We ran r2SCAN meta-GGA on Sc3Ni7Ga2 [R-3m] and found that its imaginary part of the interband dielectric function at 3 eV is 12 and its imaginary part of the interband dielectric function at 5 eV is 6.7. When GaTe [C2/m] is calculated with r2SCAN+rVV10, the in-plane electron mass is 0.28 m_0, the electron DOS mass mde is 0.33 m_0, the conduction band effective density of states Nc at 300 K is 4.8e+18 cm⁻³, the spacing of the two lowest CBs is 0.97 eV, the valence-band hole effective mass is 0.30 m_0 and the intralayer hole effective mass is 0.31 m_0. Experimentally, GaTe (monoclinic, C2/m) has a hole mass of 1.34 m_e.